Computed values

| Formula | Symmetry | Case | Functional | Remark | Result | experimental value |
|---|---|---|---|---|---|---|
| MoNb₃C₂N₂ | P4/mmm, no. 123 | - | r2SCAN+SOC | - | volume 10.8 Å³ per atom | - |
| TiSi3C4 | P3m1 | - | GFN1-xTB (tight binding) | - | bulk modulus 189 GPa | - |
| BaTiN₂ | I4̄2d, no. 122 | - | PBEsol | without LO-TO splitting | highest zone-center phonon frequency 842 cm⁻¹ | - |
| ScRh₂PtB | P4/mmm, no. 123 | - | OFR2 | - | volume 13.9 Å³ per atom | - |
| PtPd6Cu | Fm-3m | - | r2SCAN+SOC | - | calculated band gap 0.00 eV | - |
| Ti₄InC₂S | P6̄m2, no. 187 | - | SevenNet-l3i5 (machine-learned potential) | - | formation energy -1.04 eV per atom | - |
| zinc-blende ZnSe | F-43m | +3% uniaxial strain along [111] | HSE06 | - | calculated smallest direct gap 2.265 eV | unstrained ZnSe (F-43m): band gap = 2.69 eV (direct) |
| InGaS2 | R3m | -3% biaxial strain in the (0001) plane | HLE17 | - | calculated smallest direct gap 2.171 eV | - |
| Li₄CuNF₂ | Immm, no. 71 | - | HSE06 | - | density 2.500 g/cm³; mean distance to the nearest neighbour 1.890 Å; lattice constant a 3.533 Å; lattice constant b 5.020 Å; lattice constant c 10.73 Å; mean distance from the F site to its 6 nearest neighbours 2.182 Å | - |
| AlIn₂GaS₂Se₄ | P1, no. 1 | - | r2SCAN | - | mean electronic relative permittivity 5.966; long-wavelength refractive index (mean over directions) 2.443 | - |
| Sn2GeSi | P3m1 | +0.75% biaxial strain in the (11-20) plane | HSE06 | - | calculated band gap 0.00 eV | - |
| Ag₂ZnGeTe₄ | I4̄2m, no. 121 | - | r2SCAN | without LO-TO splitting | highest zone-center phonon frequency 221 cm⁻¹ | - |
| MgInZr₈Au₂ | I4/mmm, no. 139 | - | r2SCAN | - | lowest optical phonon at the zone centre (negative if imaginary) 36.41 cm⁻¹ | - |
| OsPt₄ | I4/m, no. 87 | - | SevenNet-l3i5 (machine-learned potential) | - | lowest optical phonon at the zone centre (negative if imaginary) 84.21 cm⁻¹ | - |
| In₂PdClBr₃ | Amm2, no. 38 | - | BLYP | - | hole mass (harmonic mean over directions) 0.578 m_e | - |
| KNaAg₂Se₂ | P3̄m1, no. 164 | - | PBEsol | - | formation energy -0.62 eV per atom | - |
| CsHHfF₆ | P1, no. 1 | - | PBEsol | - | formation energy -3.12 eV per atom | - |
| Nb₂Pt | I4/mcm, no. 140 | 9 GPa | HSE06 | without LO-TO splitting | highest zone-center phonon frequency 293 cm⁻¹ | - |
| HfNbMn₂ | P4/mmm, no. 123 | - | r2SCAN | - | lowest optical phonon at the zone centre (negative if imaginary) 98.41 cm⁻¹ | - |
| YLiSe₂ | P3̄m1, no. 164 | - | LDA | - | formation energy -1.72 eV per atom | - |
| ordered PdIn₀.₅Ga₀.₅ | P4/mmm, no. 123 | - | optB88-vdW | - | volume 17.0 Å³ per atom | - |
| Ti5Sn | Cmmm | - | r2SCAN+SOC | - | volume 17.8 Å³ per atom | - |
| YZrAs2 | R-3m | - | PBEsol | - | calculated band gap 0.00 eV | - |
| Fr2TlInBr6 | Fm-3m | - | PBEsol+D3(BJ)-ATM+SOC | - | formation energy -1.45 eV per atom | - |